DFT results

formula, system, theory, remark, result
amorphous In-Zn mixed oxide with a molar In-to-Zn ratio of 1:1, "O atom (neighbours Zn at 1.93 Å (which has 4 O), Zn at 1.99 Å (4 O), Zn at 2.06 Å (4 O), In at 2.15 Å (6 O); 2.69 Å from the defect) at interstitial H (charge -1; as H on metal; nearest metals Zn at 1.7 Å, Zn at 1.8 Å, In at 2.8 Å, Zn at 2.9 Å and Zn at 3.1 Å)", LAK on r2SCAN geometries, such values missed their lab check; a learned potential made the glass; usually not the lowest form at this charge, oxygen-17 quadrupolar coupling C_Q -2.70 MHz; asymmetry ηQ of the quadrupole coupling tensor 0.52
a-InGaZnO4 model prepared by cooling at 270 K/ps, "In atom (bonded to 4 O and 1 H; to 4 O without the defect; 1.97 Å from the defect) at an O vacancy holding two H (charge 0; as two H on metals; the missing O was bonded to 2 In and 2 Ga; nearest metals Ga at 1.8 Å, In at 2.1 Å, Ga at 2.4 Å, In at 2.5 Å and In at 3.6 Å)", HSE06 on r2SCAN geometries, "such values missed their lab check, which had only other elements; a learned potential made the glass", ¹¹⁵In NMR quadrupolar coupling parameter C_Q -86 MHz